First-principles data

intact Si-O bond near the interface of nitrogen-treated SiO2 on Si(001), 0.9 Å into the amorphous SiO2 from interface 1, total charge 0, reaction: among the atoms of Si-O + HF, a step that breaks F-H and forms Si-F and O-H by r2SCAN+rVV10 (remark: one path at one site in one model; a more direct path may be much lower; not checked against measurements) → energy of the transition state with respect to the neutral site plus free HF 1.21 eV
an O vacancy near the interface of SiO2 on Si0.5Ge0.5(001) strained to Si, 0.9 Å into the Si0.5Ge0.5 from interface 1, total charge 0, reaction: Si-Si + HF → Si-F + H-Si by hybrid DFT (HSE06) (remark: one path at one site in one model; not checked against measurements) → energy of the transition state with respect to the neutral site plus free HF 0.95 eV, energy of the reaction-path end point relative to the neutral site and HF at infinite separation -1.46 eV